{"formula": "diffusion of the pair of substitutional Ge and a vacancy on Si sites along the Σ13 (510)[001] symmetric tilt grain boundary in diamond-cubic Si", "case": "with charge 0", "xc": "DFT-r2SCAN", "remark": "not checked against measurements", "energy of the segregated defect minus that of the same defect in bulk Si [eV]": -1.54}